Simulation summary

tetragonal IrTi | DFT (r2SCAN) | unscreened plasma energy of free electrons 6.19 eV | least unscreened plasma energy over polarisations 5.60 eV | lowest plasmon 13.31 eV | sunlight absorbed by an opaque piece 43 % | daylight through a 10 nm film 14 % | width of hyperbolic range 0.01 eV
C9H10BF3N3P in P21 | r²SCAN+rVV10 | mean Bader basin volume (C) 10.8 Å³ | mean Bader basin volume (H) 6.3 Å³ | mean Bader basin volume (B) 1.2 Å³ | mean Bader basin volume (P) 22.4 Å³ | mean Bader basin volume (N) 11.4 Å³ | mean Bader basin volume (F) 16.2 Å³
AlFe2O4 in P4122 | r²SCAN+U | electron mass (in the ab plane) 19 m_e | electron mass (along c) 4.7 m_e
Rb2KCd2Cl7 in I4/mmm | r²SCAN+rVV10 | energy above hull 34 meV/atom | cohesive energy 3.08 eV/atom | density 3.24 g/cm³
Mo5Ti2V2 in P1 | DFT (r2SCAN) | volume 15.2 Å³/atom
B2Ir5Mg2Ti in P4/mbm | DFT (r2SCAN) | interband ε2 (3 eV) 20 | interband ε2 (5 eV) 10
Au12Cu5Sr2 in R-3m | DFT (r2SCAN) | unscreened plasma energy of free electrons 5.26 eV | least unscreened plasma energy over polarisations 4.46 eV | plasmonic quality −ε1/ε2 at 633 nm 1.2 | sunlight absorbed by an opaque piece 29 % | daylight through a 10 nm film 41 % | width of hyperbolic range 0.00 eV
Ag2Cd2F7K in Imm2 | DFT (r2SCAN) | distance to the next valence band 0.00 eV
Sb2Se3TeY6 in C2/m | r²SCAN+rVV10 | plasma frequency 3.27 eV | rms Fermi velocity 5.56 ×10⁵ m/s | resistivity times mean free path 27.2 ×10⁻¹⁶ Ω m² | lowest plasma frequency 2.81 eV | highest plasma frequency 3.70 eV | resistivity times mean free path along best axis 22.3 ×10⁻¹⁶ Ω m²
MgCr2SnSe6 in R3 | DFT (r2SCAN) | shear modulus 37.9 GPa | Young's modulus 96.6 GPa | Poisson ratio 0.28 | density 5.40 g/cm³ | hydrostatic bulk modulus 71.5 GPa | universal anisotropy index 0.13
Rb2Ca2USe6 in C2/m | r²SCAN+rVV10 | nearest neighbours (U–Se) 2.70 Å | nearest neighbours (Ca–Se) 2.94 Å | nearest neighbours (Rb–Se) 3.41 Å
AgCuIn2Se4 in I-4 | r²SCAN+rVV10 | electron density of states mass 0.033 m_e | effective density of conduction states at 300 K 1.5e+17 per cm³ | distance to the next conduction band 2.15 eV | hole mass 0.78 m_e | hole density of states mass 1.1 m_e | effective density of valence states at 300 K 3e+19 per cm³
FeZnSb2 in P-3m1 | DFT (r2SCAN) | states at the Fermi level 0.56 per eV per atom
CsKLiI3 in Cmcm | r²SCAN+rVV10 | formation energy -1.60 eV/atom
I6Li2RbSb in R-3 | r²SCAN+rVV10 | band centre from the valence band top (filled shells, I 5p) -1.49 eV
FeN3Ra in Cmcm | DFT (r2SCAN) | nearest neighbours (N–N) 1.23 Å | nearest neighbours (Fe–N) 1.83 Å | nearest neighbours (Ra–N) 3.02 Å
Hg2P2O7·2H2O in P-1 | hybrid DFT (HSE06) | calculated band gap 3.77 eV
CuZn2 in Pnma | DFT (r2SCAN) | wavelength (dip in reflectance) 560 nm | reflectance (dip in reflectance) 32 %
C10H10O2S2 in P21 | r²SCAN with spin–orbit coupling | valence spin splitting 0.00 meV | conduction spin splitting 1 meV
BCo2Fe in Pnma | DFT (r2SCAN) | magnetic moment 1.39 μB/atom
ClHI2K2O6 in Pca21 | r²SCAN with spin–orbit coupling | valence spin splitting 8 meV | valence spin splitting coefficient α 0.12 eV Å | conduction spin splitting 13 meV | conduction spin splitting coefficient α 0.18 eV Å
ordered AgIn1.5Ga4.5 in Immm | DFT (r2SCAN) | resistivity times mean free path along worst axis 16.4 ×10⁻¹⁶ Ω m²
Zr2ZnGa3 in Fmmm | DFT (r2SCAN) | electrons per atom (filled shells, Ga 4p) 2.5 | band centre from the Fermi level (filled shells, Ga 4p) -3.70 eV
AsRh2SnSr in P4/nmm | DFT (r2SCAN) | mean Bader charge (Sr) 1.40 e | mean Bader charge (Rh) -0.67 e | mean Bader charge (Sn) 0.28 e | mean Bader charge (As) -0.34 e
CaBiO3 in R3 | DFT (r2SCAN) | gap slope with pressure 28.2 meV/GPa | calculated gap slope with log volume -2.81 eV | calculated least direct gap slope with log volume -3.08 eV | hydrostatic bulk modulus 99.6 GPa
BaF12Rb2Zn3 in R-3m | DFT (r2SCAN) | volume 15.5 Å³/atom
AgInMg2S4 in Cm | DFT (r2SCAN) | electron mass (along b) 0.20 m_e | electron mass (at 4° from c) 0.25 m_e | electron mass (at 4° from the normal to the bc plane) 0.31 m_e
In3Pt2Sc2Y in Amm2 | DFT (r2SCAN) | volume 21.3 Å³/atom
CeCm3N4 in Cmmm | hybrid DFT (HSE06) | calculated band gap 0.00 eV
CoF5Sc in C2/c | r²SCAN+U | largest spin moment within a sphere 2.60 μB
Sr3TeO4Br2 in Amm2 | DFT (r2SCAN) | field gradient Vzz (Te) -40.6 ×10²¹ V/m² | field gradient's asymmetry (Te) 0.00 | field gradient Vzz (O) 9.81 ×10²¹ V/m² | field gradient's asymmetry (O) 0.46 | quadrupole coupling size (O) 6.07 MHz | highest NQR line (O) 1.75 MHz
TiPd5Sn in P4/mmm | DFT (r2SCAN) | mean Bader basin volume (Ti) 9.6 Å³ | mean Bader basin volume (Pd) 17.7 Å³ | mean Bader basin volume (Sn) 18.3 Å³